First-principles data

| crystal | space group | functional | V/N [A^3/atom] |
|---|---|---|---|
| Nd5Zn4I | P4/mmm | r2SCAN+rVV10 | 26 |
| Zr2Si2SbTe | P4/nmm | r²SCAN | 22 |
| La2Rh | Pnma | r²SCAN | 28 |
| CsSc9In8Hf3Se24 | R-3m | r2SCAN+rVV10 | 28 |